| crystal | space group | method | hole density-of-states effective mass [m₀] | Nv at 300 K [per cm³] | valence-band separation Ev1 − Ev2 [eV] |
|---|---|---|---|---|---|
| LaTbNBr3 | #12 | r2SCAN+rVV10 | 6.3 | 3.9e+20 | 0.32 |